We ran DFT-r2SCAN on monoclinic Er(HSO4)3 in P21/c, no. 14 and found that its C46 is -0.5 GPa.

When tetragonal CrNbO4 (chromium niobate) in I41md, no. 109 is calculated with r2SCAN+U, the ab-plane hole mass is 6.3 m_0 and the mh* (∥ c) is 7.9 m_0.